{"compound": "the reaction Rh(acac)(cod)* → Rh(cyclo[CH2CH2CHCHCH2CHCHCH])(acac)* + H* on Rh(211) precovered with 11.2 H per nm²", "system": "1.78 nm² cell, acac: acetylacetonate, cod: 1,5-cyclooctadiene", "method": "r²SCAN+rVV10//rev-vdW-DF2", "remark": "the same calculation in rev-vdW-DF2 missed its lab check on clean surfaces' barriers; the clean surface was searched harder than the layer; the slab's lower magnetic state isn't used; it binds differently on the clean surface", "ΔΔE_TS (covered − clean, each vs. gas phase) [eV]": 1.83}